Computed values

1. trinickel silicide (space group Pm-3m, cubic): PBEsol + defect scattering theory (remark: not checked against measurements; may not be converged with the cell's size) residual resistivity per at.% of excess Si (dilute limit, with Si on Ni's site as the compensating defect) 56.1 μΩ cm
2. diplatinum silicide (space group I4/mmm, tetragonal): RPBE + defect scattering theory (remark: not checked against measurements; this defect holds the excess only below a site fraction of about 2e-02 at 400 °C; spin-orbit coupling would change it) residual resistivity per at.% of excess Si (dilute limit, with Pt vacancy as the compensating defect) 20.9 μΩ cm
3. lutetium monosilicide (space group Cmcm, orthorhombic): r²SCAN + defect scattering theory (remark: not checked against measurements; this defect holds the excess only below a site fraction of about 1e-10 at 400 °C) residual resistivity per at.% of excess Si (dilute limit, with Lu vacancy as the compensating defect) 87.0 μΩ cm
4. scandium monosilicide (space group Cmcm, orthorhombic): r²SCAN + defect scattering theory (remark: not checked against measurements; this defect holds the excess only below a site fraction of about 3e-10 at 400 °C) residual resistivity per at.% of excess Si (dilute limit, with Sc vacancy as the compensating defect) 83.6 μΩ cm